First-principles data

## CdZnK2STe2 in Cm, no. 8
r2SCAN results
calculated smallest direct gap: 2.183 eV

## ScLaNa2SeS3 in Pm, no. 6, biaxial ε∥ = +1%, (010) plane
r²SCAN+rVV10 results
calculated smallest direct gap: 2.236 eV

## InLaTe2 in R3m, no. 160
HSE06 results
calculated smallest direct gap: 2.015 eV

## ScLiSTe in P3m1, no. 156, at the lattice parameters of LiLuSTe
HISS results
calculated smallest direct gap: 2.844 eV

## P4SeS in P-1, no. 2
r²SCAN+rVV10 results
calculated smallest direct gap: 0.572 eV

## SnAu2BeS4 in I-4, no. 82
AK13 results
calculated smallest direct gap: 0.780 eV

## NbTaLa2Se8 in C2, no. 5, at the lattice parameters of Lu2TaNbSe8
r2SCAN results
calculated smallest direct gap: 0.213 eV

## Zn3YAs3 in P63/mmc, no. 194
PBEsol results
remark: doubtful: the gap is so narrow that the bands may be crossed or inverted
calculated smallest direct gap: 0.478 eV

## Al5In2As4P3 in R3m, no. 160, ε_biax = +1% in the (0001) plane, all other strains zero
HSE06 results
calculated smallest direct gap: 1.870 eV

## ZrCdSeO6 in P312, no. 149, at the lattice parameters of CdTiSeO6
LAK results
calculated smallest direct gap: 2.588 eV

## wurtzite beryllium sulfide in P63mc, no. 186, ε_biax = +1.5% in the (11-20) plane, all other strains zero
HSE06 results
calculated smallest direct gap: 6.153 eV

## MgSbO3 in R-3, on the lattice of MgBiO3
PBEsol results
calculated smallest direct gap: 1.602 eV

## CaGe2O5 in P-1, +2% biaxial strain in the (100) plane, other dimensions held
HSE06 results
calculated smallest direct gap: 4.192 eV
mean in-plane stress, positive in tension: 6.623 GPa

## BaLi2Se2 in I4/mmm
r2SCAN results
calculated smallest direct gap: 2.126 eV

## Zn3S2Se in R3m, no. 160
LDA results
calculated smallest direct gap: 1.308 eV

## Li4AuCl3 in Pm-3m
PBEsol0 results
calculated smallest direct gap: 4.956 eV

## Ca3SrTe2S2 in Cmmm, no. 65
HSE06 results
calculated smallest direct gap: 2.731 eV

## C2F6O3 in P-1, no. 2, at a pressure of 3 GPa
DD-RSH-CAM results
calculated smallest direct gap: 12.74 eV

## GaNaCs2Cl6 in Fm-3m, no. 225
HSE06 results
calculated smallest direct gap: 4.257 eV

## lithium hydrogen selenide (LiHSe) in Ama2, no. 40
RS-DDH results
calculated smallest direct gap: 4.545 eV

## InSbS3 in C2/m, no. 12, biaxial ε∥ = -0.5%, (100) plane
HSE06+D3(BJ) results
calculated smallest direct gap: 1.955 eV
energy relative to the unstrained cell: 0.437 meV/atom
mean in-plane stress, positive in tension: -0.619 GPa

## BaK2S2 in I4/mmm, no. 139
LDA+SOC results
calculated smallest direct gap: 2.141 eV

## TiPt2S2Se4 in Cm
r²SCAN+SOC results
calculated smallest direct gap: 0.640 eV

## chalcopyrite AGSe, +2.4% [110] uniaxial strain
GW (G₀W₀@HSE06) results
calculated smallest direct gap: 1.691 eV
measured: unstrained AgGaSe2 (I-42d): band gap 1.83 eV

## WMoO6 in R3m, +2% uniaxial strain along [0001], other dimensions held
ωB97X results
calculated smallest direct gap: 8.942 eV
energy relative to the unstrained cell: 3.006 meV/atom
uniaxial stress, positive in tension: 3.736 GPa

## AuLaSrSTe2 in Cmcm, no. 63, biaxial ε∥ = +1.6%, (001) plane
PBEsol+D3 results
calculated smallest direct gap: 0.757 eV

## CdAgCuSiTe4 in I-4, no. 82
r²SCAN+rVV10 results
calculated smallest direct gap: 0.620 eV

## AgLaO3 in Ama2, no. 40
revPBE0 results
calculated smallest direct gap: 3.574 eV
shear modulus (Hill average): 49.70 GPa
Young's modulus (Hill average): 129.1 GPa
Poisson's ratio (Hill average): 0.298
longitudinal speed of sound in a polycrystal: 5.182 km/s
transverse speed of sound in a polycrystal: 2.778 km/s

## magnesium orthogermanate (Mg2GeO4) in Imma, no. 74
LDA results
calculated smallest direct gap: 3.143 eV
measured: Mg2GeO4 (spinel, Fd-3m): optical gap 5.1 eV (film, spectroscopic ellipsometry)

## Ag3AsS2Te2 in C2, no. 5
HISS results
calculated smallest direct gap: 1.384 eV

## YBrCl2 in P1
HSE06+D3 results
calculated smallest direct gap: 5.618 eV

## Ga7P2As3Sb2 in R3m, no. 160
HSE06 results
calculated smallest direct gap: 0.335 eV